Computed values

r2SCAN+U run on Co3O2F4 (space group P-1, triclinic) finished: mh* at 21° from [1−1−1] = 6.1 m0, mh* at 18° from [11−1] = 9.5 m0, mh* at 21° from [111] = 19 m0
HSE06 run on KAsF6 (space group R-3m) finished: computed minimum vertical gap between the valence and conduction bands = 7.96 eV, computed band gap in the presence of spin-orbit coupling = 7.96 eV
r2SCAN run on CaCu2Al5 (space group Immm) finished: volume-specific absorption cross-section σ_abs/V of a small sphere in H₂O (400–700 nm) = 8.4 μm²/μm³, volume-specific absorption cross-section σ_abs/V of a small sphere in H₂O (700–1350 nm) = 4.7 μm²/μm³
r2SCAN run on HfS (space group I4_1md, tetragonal) finished: elastic modulus c11 = 291 GPa, elastic modulus c12 = 107 GPa, elastic modulus c13 = 97.2 GPa, elastic modulus c33 = 268 GPa, elastic modulus c44 = 103 GPa, elastic modulus c66 = 150 GPa
r2SCAN run on Rh5MnSe8 (space group F-43m, cubic) finished: energy above the convex hull = 42 meV atom⁻¹, cohesive energy = 4.14 eV/atom, mass density = 7.04 g/cc
r2SCAN run on Nb3CSe3 (space group P2_1/m, monoclinic) finished: zz component of the C electric-field-gradient tensor in its principal axis system = 0.33 ×10²¹ V/m², ηQ(C) = 0.62
r2SCAN run on Pd4SnSb3 (space group Imm2) finished: bulk modulus = 117 GPa
r2SCAN run on YZrFe4Si4 (space group P4/mmm) finished: computed band gap Eg = 0.00 eV
r2SCAN+rVV10 run on PaSrBr6 (space group C2/c, monoclinic) finished: m*e (∥ layers) = 48 m0, DOS effective mass md* of the conduction band = 19 m0, CB effective density of states at room temperature = 2.1e+21 per cm³, energy separation to the next conduction band of the same spin = 0.00 eV, energy offset to the CBM of the other spin channel = 0.41 eV, hole density-of-states effective mass = 23 m0
r2SCAN run on Lu5Pb3 (space group P63/mcm) finished: formation energy from the elements = -0.58 eV/atom
r2SCAN+U run on CaMn7O12 (space group Im-3) finished: real part of the relative permittivity at 633 nm = 2.2, ε2 at 633 nm = 2.6
r2SCAN+rVV10 run on SnPF7 (space group P1, triclinic) finished: average QTAIM charge of Sn = 1.71 e, average QTAIM charge of P = 4.00 e, average QTAIM charge of F = -0.82 e
r2SCAN run on Y3Sc3ReTe2 (space group P-62m) finished: average QTAIM charge of Y = 1.39 e, average QTAIM charge of Sc = 1.22 e, average QTAIM charge of Re = -4.18 e, average QTAIM charge of Te = -1.84 e
r2SCAN run on Sn2Au2Ba3 (space group C2/m, monoclinic) finished: shear modulus of elasticity = 15.1 GPa, E-modulus = 39.6 GPa, Poisson ratio = 0.31, mass density = 7.08 g/cc, inverse volume compressibility = 34.7 GPa, universal anisotropy factor AU = 0.82
r2SCAN + SOC run on Bi4Th3 (space group I-43d, cubic) finished: r2SCAN+SOC band gap = 0.00 eV
r2SCAN run on Cr3S4 (space group Fd-3m) finished: plasma energy = 1.90 eV, root-mean-square Fermi velocity = 2.83 ×10⁵ m/s, figure of merit ρ0λ = 42.4 ×10⁻¹⁶ Ω m², spin polarization of the current = 100 %